{"compound": "CdIn2O4", "space_group": "I41/amd", "system": "P substituting for O, 1 in 16", "method": "DFT (PBEsol)", "remark": "doubtful", "total spin moment per cell [μ_B]": 0.256, "largest atomic spin magnetic moment [μ_B]": 0.076}
{"compound": "Sc2OSSe", "space_group": "P63mc", "method": "SevenNet-0 (machine-learned potential)", "volume [Å3/atom]": 18.2}
{"compound": "gold diantimonide", "space_group": "Pa-3", "system": "substitutional As impurity at the Sb site (As_Sb), 1-in-16 replacement", "method": "DFT (PBE)", "substitution energy E_sub [eV]": 0.21}
{"compound": "graphite (carbon)", "space_group": "P63/mmc", "system": "neutral single vacancy (v_C) (site 2 of 2), 36 atoms per supercell", "method": "rVV10", "remark": "doubtful: the moment doesn't fit the electron count, so bands are partly filled on this k-mesh", "total spin moment per cell [μ_B]": 1.578, "largest atomic spin magnetic moment [μ_B]": 0.163}
{"compound": "PdNi", "space_group": "Pmmn", "system": "(100) surface, 6.7 Å film", "method": "vdW-DF-cx", "DOS within ~0.2 eV of EF [states/eV per atom]": 1.864, "near-EF spin polarization [%]": -76.51, "largest atomic spin magnetic moment [μ_B]": 0.891}
{"compound": "MnCoAl2", "space_group": "P4/mmm", "system": "(110) facet, thickness t = 5.9 Å", "method": "DFT (PBE)", "total magnetic moment per atom [Bohr magnetons per atom]": 0.83}
{"compound": "KIn4", "space_group": "I4/mmm", "system": "(100) surface, 4.9 Å film", "method": "DFT (PBE)", "remark": "doubtful", "DOS within ~0.2 eV of EF [states/eV per atom]": 0.472}
{"compound": "ScGaAl2Se6", "space_group": "R3", "system": "neutral antisite Ga on the Al sublattice (Ga_Al) (site 1 of 2), 40-atom supercell, elemental reference states", "method": "DFT (r2SCAN)", "formation energy E_f [eV]": 1.10}
{"compound": "6H-zinc sulphide", "system": "substitutional Ag impurity at the Zn site (Ag_Zn) (site 2 of 3), 1-in-18 replacement", "method": "DFT (r2SCAN)", "lattice parameter a [Å]": 3.812, "cell parameter along the c axis [Å]": 18.78, "⟨dNN⟩ (dopant site, 4-fold coordination) [Å]": 2.472, "relative variation of the volume per atom [%]": 0.859}
{"compound": "NaMgF3", "space_group": "Pnma", "method": "DFT (LDA)", "calculated smallest direct gap [eV]": 6.762}
{"compound": "MoSe2", "system": "sheet", "method": "r2SCAN+rVV10", "EA [eV]": 4.01}
{"compound": "Zn3Si2GeN6", "space_group": "P31m", "system": "substitutional Al impurity at the Si site (Al_Si), 1-in-6 replacement", "method": "DFT (r2SCAN)", "substitution energy E_sub [eV]": -0.72}
{"compound": "Ti4Pt4SnPb3", "space_group": "P-43m", "method": "DFT (PBE)", "remark": "doubtful: it includes the strain energy of another functional's geometry", "formation energy per atom [eV per atom]": -0.54}
{"compound": "PbCdSeTe", "space_group": "R3m", "system": "(11-20) facet, thickness t = 8.7 Å", "method": "DFT (LDA)", "EA [eV]": 3.76}
{"compound": "WSiC2", "space_group": "P63mc", "system": "substitutional Cr impurity at the W site (Cr_W), 1-in-8 replacement", "method": "DFT (PBE)", "lattice parameter a [Å]": 3.109, "cell parameter along the c axis [Å]": 11.16, "⟨dNN⟩ (dopant site, 4-fold coordination) [Å]": 2.000, "relative variation of the volume per atom [%]": -0.860}
{"compound": "Rb3Bi", "space_group": "P63/mmc", "system": "(0001) facet, thickness t = 5.8 Å", "method": "DFT (PBE)", "EA [eV]": 2.00}
{"compound": "InAlPSb", "space_group": "P3m1", "method": "DFT (PBEsol)", "bulk modulus [GPa]": 60}
{"compound": "HfWN", "space_group": "P31m", "system": "neutral Hf interstitial (Hf_i), 27-atom supercell, elemental reference states", "method": "rev-vdW-DF2", "remark": "doubtful: it includes the strain energy of another functional's geometry", "formation energy E_f [eV]": 8.73}
{"compound": "Al3As2Sb", "space_group": "Cm", "system": "neutral antisite As on the Al sublattice (As_Al) (next to 2 As and 2 Sb), 30 atoms per supercell", "method": "DFT (PBE)", "mean outward NN displacement Δr around the defect [Å]": 0.120, "largest displacement of a host atom [Å]": 0.184}
{"compound": "HfSSe", "system": "neutral missing Se atom (v_Se) in a sheet, 36 atoms per supercell", "method": "hybrid DFT (HSE06)", "remark": "doubtful: the step to a band edge, which was taken from another method's bands, may not hold here", "ionization potential (IP) [eV]": 4.84}
{"compound": "Ga3Al2Sb5", "space_group": "Imm2", "method": "DFT (r2SCAN)", "lattice parameter a [Å]": 4.357, "length of lattice vector b [Å]": 21.76, "cell parameter along the c axis [Å]": 6.148, "mass per unit volume [g/cm3]": 4.968, "average distance from each atom to its closest neighbor [Å]": 2.660, "shortest nearest-neighbor distance [Å]": 2.656}
{"compound": "cadmium sulphide", "space_group": "P-3m1", "system": "substitutional Zn impurity at the Cd site (Zn_Cd), 1-in-18 replacement", "method": "SevenNet-0 (machine-learned potential)", "substitution energy E_sub [eV]": 0.17}
{"compound": "W4Se7Te", "space_group": "P3m1", "system": "neutral missing W atom (v_W) (site 2 of 4), 36-atom supercell, elemental reference states", "method": "PBE+D3(BJ)", "formation energy E_f [eV]": 4.87}
{"compound": "Ru2Co3Si5", "space_group": "P4/mmm", "system": "substitutional Ir impurity at the Co site (Ir_Co) (14-fold site), 1-in-12 replacement", "method": "r2SCAN+rVV10", "remark": "doubtful: it includes the strain energy of another functional's geometry", "substitution energy E_sub [eV]": 0.23}
{"compound": "GeBi2Te4", "space_group": "R3m", "method": "rev-vdW-DF2", "calculated band gap Eg [eV]": 0.30, "expt.": "GeBi2Te4 (R-3m): band gap = 0.2 eV (0 K)"}
{"compound": "monoclinic KO3Cl", "space_group": "P21/m", "system": "(010) facet, thickness t = 5.6 Å", "method": "DFT (r2SCAN)", "average distance from each atom to its closest neighbor [Å]": 1.717, "height difference between the highest and lowest nuclei in the film [Å]": 5.076, "shortest nearest-neighbor distance [Å]": 1.472}
{"compound": "B19 TiPt", "system": "(100) facet, thickness t = 4.6 Å", "method": "MEAM (force field)", "specific surface energy [J/m²]": 2.75}
{"compound": "In3Ga3Te5Se", "space_group": "Pm", "method": "DFT (PBE)", "DOS within ~0.4 eV of EF [states/eV per atom]": 0.425}
{"compound": "TiCo", "space_group": "Pm-3m", "system": "(110) facet, thickness t = 4.1 Å", "method": "DFT (PBEsol)", "workfunction [eV]": 4.14}
{"compound": "Sn2SSe3", "space_group": "C2/m", "method": "r2SCAN+D3(BJ)", "remark": "doubtful: it includes the strain energy of another functional's geometry", "formation energy per atom [eV per atom]": -0.48}
{"compound": "CaF2-type nickel disilicide", "system": "(111) facet, thickness t = 9.4 Å", "method": "DFT (PBE)", "average distance from each atom to its closest neighbor [Å]": 2.328, "height difference between the highest and lowest nuclei in the film [Å]": 7.595, "shortest nearest-neighbor distance [Å]": 2.317}
{"compound": "Cu3Au5", "space_group": "I4/mmm", "system": "neutral missing Cu atom (v_Cu) (next to 10 Au and 2 Cu), in the gold-rich limit, using a cell of 32 atoms", "method": "SevenNet-l3i5 (machine-learned potential)", "formation energy E_f [eV]": 0.41}